## CuAgZnSiS4 in Pc
HSE12s results
remark: doubtful: it includes the strain energy of another functional's geometry
mixing energy relative to Cu$_2$ZnSiS$_4$ and Ag$_2$ZnSiS$_4$ in the Pmn21 structure: 7.249 meV atom⁻¹

## Ag1 Cu3 S8 Si2 Zn2 in P1, No. 1
hybrid DFT (HSE06) results
mixing energy relative to Cu$_2$ZnSiS$_4$ and Ag$_2$ZnSiS$_4$ in the Pmn21 structure: 8.539 meV atom⁻¹